Calculated properties

1. Au2CdGe2Na(1 0 0) (Imm2), d_slab = 6.4 Å: PBE (remark: doubtful) electronic density of states near the Fermi level (within about 0.2 eV) 0.227 states/eV per atom